Computed values

With r2SCAN, we obtain for Mn5Si3-type Zr5Si3 in P63/mcm a plasma energy ħω_p of 2.8 eV, an RMS Fermi speed of 0.41 ×10⁶ m/s, an Allen–Dynes logarithmically averaged phonon energy of 20 meV, a ħω̄_2 of 23 meV, a product λ⟨ω²⟩ of electron-phonon coupling strength and mean-square phonon energy of 140 meV² and a phonon energy at 50% of the integrated e-ph coupling strength λ of 19 meV.